Computed values

According to r²SCAN, Ba-doped monoclinic ZrO2 (P21/c) with Ba on 3.12% of cation sites and charge-compensating vacancies on 1.56% of O sites (stress-free, one quasi-random Zr31BaO63 cell) has a mean static k value at fixed strain of 20.6, a lowest principal clamped static permittivity ε^S of 17.1, an intermediate principal low-frequency dielectric constant at constant strain, ionic plus electronic of 22.0 and a highest principal static relative permittivity at constant strain of 22.7. According to r²SCAN, an O atom (bonded to 3 In and 1 Zn; 2.35 Å from the defect) at interstitial H (charge +1; as a hydroxyl; nearest metals In at 2.4 Å, In at 2.6 Å, In at 2.7 Å, Zn at 2.7 Å and In at 3.1 Å) in amorphous oxide with a metal composition of In:Ga:Zn = 4:1:1 (remark: such values missed their lab check; a learned potential made the glass) has a C_Q(¹⁷O) of 2.52 MHz and a ηQ of 0.54. According to DD-PBE0 on HSE06 geometries, a carbon substitutional on silicon (CSi) in β-Si3N4 (charge -3, spin 1/2, about C1 symmetry, nucleus: Si with 4 N at 1.72 to 1.77 Å, 2.92 Å from the atom with the most spin) (remark: this charge is never the stable one) has a spin density integrated over the atom's Voronoi cell of 0.015 electrons. At the B2GP-PLYP-D3(BJ)//ωB97X-D3(BJ) level, dissociative electron attachment to gas-phase CoOI yielding CoI⁻ + O (remark: not checked against measurements; a ground state's spin is unsure) shows a thermochemical onset at 0 K of 3.06 eV. At the PBEsol + Landauer transport level, substitutional Zn (Si site) at the (110) twin boundary of NiSi in the MnP structure (2.94 solute atoms per nm²) (remark: the same calculation in r2SCAN missed its lab check on pure metals' clean boundaries; may not be converged) shows a ΔRA relative to the clean boundary of 0.18 fΩ m², a resistance–area product (RA) of 1.32 fΩ m², an electron reflection coefficient R (mean) of 44.9 % and an areal Landauer conductance of 0.3395 ×10¹⁵ S/m². According to r²SCAN, polar orthorhombic (Pca21) HfO2 with Zr on 25% of the cation sites, with the dopants filling adjacent cation planes in turn, normal to the polar phase's c axis (stress-free, Hf24Zr8O64 cell, uniform polarization reversal with the polar and spacer layers swapping roles) (remark: not checked against measurements; another path to the same state is lower) has an activation barrier for ferroelectric switching of 65.7 meV per formula unit. According to DD-RSH-CAM, a hafnium substitutional on aluminum (HfAl) in Al7BN8 [Cm] (an ordered alloy, on the 4b site with 4 N neighbours at a mean 1.90 Å) (remark: a lower state may be missing; spin-orbit coupling matters here, and is left out; less sure for a partly filled d or f shell; this method missed its lab check) has a (0/+) level relative to the valence band maximum of 4.32 eV, a (0/+) level's depth below the conduction band minimum of 1.60 eV, a (-/0) level relative to the valence band maximum of 4.68 eV and a (-/0) level's depth below the conduction band minimum of 1.23 eV. According to HSE06 on r2SCAN geometries, an O atom (neighbours In at 2.05 Å (which has 5 O), In at 2.15 Å (5 O), In at 2.16 Å (6 O); 3.01 Å from the defect) at an O vacancy (charge +1; the missing O was bonded to 2 In and 1 Ga; nearest metals In at 1.8 Å, In at 2.1 Å, Ga at 2.3 Å, In at 3.0 Å and Ga at 3.4 Å) in amorphous oxide with a metal composition of In:Ga:Zn = 3:2:1 (remark: a learned potential made the glass; it may ionize in a larger cell; this form is never the stable one in HSE06) has a s-orbital spin population in the atom's PAW sphere of 0.006 electrons and a spin-up minus spin-down p occupancy of the atom's PAW sphere of 0.027 electrons. At the harmonic transition-state theory on rev-vdW-DF2 level, the step in which adsorbed Al(CH3)3 and adsorbed ScCl3 react to give adsorbed Al(CH3)3Cl and adsorbed ScCl2 on Al/Sc-terminated Al3Sc(111) (remark: this method missed its lab check on barriers; only an estimate, as no saddle converged) shows a common logarithm of the rate constant of the forward reaction in s⁻¹ per site, at 200 °C and unit coverages of 0.0, a common logarithm of the rate constant of the forward reaction in s⁻¹ per site, at 300 °C and unit coverages of 2.0 and a common logarithm of the rate constant of the forward reaction in s⁻¹ per site, at 400 °C and unit coverages of 3.5. According to r2SCAN-D4//ωB97X-D3(BJ), the gas-phase dissociation SiCl3(OSiMe3) → SiCl2(OSiMe3) + Cl (remark: not checked against measurements) has a dissociation energy at 0 K of 4.70 eV. At the PBE0-D3(BJ) level, the gas-phase reaction MnCp(CO)2(PMe3) → MnCp(CO)2 + PMe3 (remark: this method missed its lab check; a ground state's spin is unsure) shows a bond-breaking enthalpy at 298 K of 198.0 kJ/mol and a ΔS(298 K, 1 bar) for the reaction of 207 J/(mol K). According to r2SCAN+rVV10, wurtzite AlN alloyed with B at 16.7% of the cation sites ((0001) film at -3% biaxial strain, one quasi-random Al40B8N48 cell, uniform polarization reversal through the layered hexagonal structure) (remark: this method missed its lab check; real films switch at far lower fields) has a homogeneous-switching coercive field from the path's steepest slope, forward of 48.6 MV/cm and an intrinsic coercive field for backward switching, from the steepest slope of the energy path of 48.3 MV/cm. According to transition-state theory on HSE06-D3(BJ)//r2SCAN+rVV10 with a ωB97M-V cluster correction, the etch step (*Ge)2(*SiH)GeH + Cl2(g) → (*Ge)2GeHCl + *SiHCl (Cl2 breaking the Ge-Si dimer bond) on H-terminated Si0.5Ge0.5(100)-(2×1) surface with one H per dimer atom (1.22 nm² cell) (remark: r2SCAN+rVV10 missed its lab check on barriers; a lower path may exist; one random arrangement of the alloy) has a log10 of the rate of passing over the activation barrier in s⁻¹ per available site, gas reactant at 1 Torr, 25 °C of -8.3, a log10 of the rate of passing over the activation barrier in s⁻¹ per available site, gas reactant at 1 Torr, 250 °C of -3.5, a log10 of the rate of passing over the activation barrier in s⁻¹ per available site, gas reactant at 1 Torr, 600 °C of -0.7, a log10 k_ads→TS (s⁻¹) at 25 °C, adsorbed state as reactant of -0.8 and a log10 k_ads→TS (s⁻¹) at 250 °C, adsorbed state as reactant of 4.9. At the transition-state theory on optB88-vdW//r2SCAN+rVV10 level, the reaction [C5H7O2]* + RuCpEt(CO)2 → [C5H7O2]Ru(C5H5)Et(CO)* + CO (RuCpEt(CO)2 = dicarbonyl(cyclopentadienyl)(ethyl)ruthenium) at a full inhibitor layer of acetylacetone (enol) (bound by Hacac → C5H7O2* + ½ H2; 2.5 per nm²), less one molecule per cell, on clean Ru(0001) surface (1.57 nm² cell, gas at 10 Pa) (remark: not checked against measurements; from a constrained structure, not a true saddle; with estimated vibrations) shows a log10(r_net / s⁻¹) per site at 150 °C, competing reactions neglected of -8.0, a log10(r_net / s⁻¹) per site at 250 °C, competing reactions neglected of -6.4 and a log10(r_net / s⁻¹) per site at 350 °C, competing reactions neglected of -5.5. According to r2SCAN+rVV10, B-doped rocksalt Al0.67Sc0.33N with 4.17% of the cation sites substituted (stress-free, one quasi-random Al30Sc16B2N48 cell) has an average effective coordination number of Al of 5.6, a mean Al bond length of 2.056 Å, an average effective coordination number of Sc of 5.8, a mean Sc bond length of 2.164 Å, an average effective coordination number of B of 3.0 and a mean B bond length of 1.498 Å. According to r2SCAN+rVV10//rev-vdW-DF2, the dissociation of SiH2Cl2* into SiHCl2* and H* on the Si-terminated TiSi(210) surface (lattice parameters b < c < a) (remark: the same calculation in rev-vdW-DF2 missed its lab check; it probably has a faster way to split) has an activation barrier relative to the adsorbed reactant of 0.03 eV and a transition-state energy relative to the gas-phase reactant of -1.45 eV. According to GGA-PBEsol, randomly placed interstitial H atoms in Ir [Fm-3m] (2.9 per 100 lattice sites) has a typical nearest-neighbor distance d(H–H) of 4.59 Å, a typical nearest-neighbor distance from H to Ir of 1.94 Å and a typical nearest-neighbor distance d(Ir–Ir) of 2.69 Å. At the LC-ωPBE-D3(BJ)/SMD//B3LYP-D4 level, Ga–As oxidation by HO2⁻(aq) in GaAs modeled as the Ga(OH)2(H2O)-AsH2 cluster (3 further explicit waters, etchant at 1 mol/L, multistep oxidation) (remark: this method missed its lab check; includes the metal's uptake of water; the metal may hold too few waters) shows a G(product complex) − G(separated reactants) at 25 °C of -357.3 kJ/mol. According to ωB97X-D3(BJ), gaseous Zr(vinyl)(OMe)3⁻ (doublet, anion of: trimethoxo(vinyl)zirconium) (remark: the ion is at best metastable) has a Hirshfeld α − β electron population on each methoxo ligand of 0.04. According to r²SCAN, the asymmetric 50.1° grain boundary (2 -3 0)/(-2 8 -7) (Σ39) in fcc Cu (remark: not checked against measurements; a lower structure may exist) has a grain boundary energy (γgb) of 0.94 J/m^2. At the r2SCAN on HSE06 geometries level, titanium at an interstitial site (Ti_{i}) in baddeleyite-type HfO2 (charge +3, spin 1/2, about C1 symmetry, nucleus: O with 1 Ti at 1.95 Å and 3 Hf at 2.13 to 2.23 Å, 1.95 Å from the atom with the most spin) (remark: in a test radical the isotropic part was over 25% off the all-electron value) shows a ¹⁷O isotropic hyperfine coupling constant of -5.63 MHz and an anisotropic ¹⁷O hyperfine coupling constant b (A∥ = a + 2b) of -6.85 MHz. According to harmonic transition-state theory on r2SCAN+rVV10//rev-vdW-DF2, the reaction Ta(NH2)Br* → TaBr* + NH2* on N-terminated ε-TaN(10-11) (remark: the same calculation in rev-vdW-DF2 missed its lab check on barriers) has a log10 of the forward rate constant in s⁻¹ at 200 °C of 5.6, a log10 of the forward rate constant in s⁻¹ at 300 °C of 6.9, a log10 of the forward rate constant in s⁻¹ at 400 °C of 7.8 and a log10 kb (s⁻¹ per site, unit coverages) at 300 °C of 6.5. At the GGA-PBEsol level, sodium interstitial migration in wurtzite AlN [P6_3mc] (path: the lowest for long-range travel within one plane, charge +1) (remark: depends on the cell's size; not checked against measurements) shows an activation barrier for hopping of 1.31 eV, a migration volume (positive if pressure raises the barrier) of 4.2 Å^3, a dE_m/dε for in-plane biaxial strain, (001) plane (ε > 0 in tension) of 104 meV/%, a min. dE_m/dε over orientations (uniaxial stress ∥ [100], tensile ε > 0) of 36 meV/% and a maximum strain derivative of the migration barrier over orientations, uniaxial stress along [100] (tensile strain positive) of 38 meV/%. According to rev-vdW-DF2, an adlayer of N(CH3)2 on Ni-terminated δ-Ni2Si(100) (axes b < a < c) (1.05 nm² cell) (remark: the surface itself rearranges; a forced packing, past saturation) has a Φ(θ = 7.6 nm⁻²) of 3.78 eV and a mean Bader charge per adsorbate at 7.6 per nm² of -0.50 e.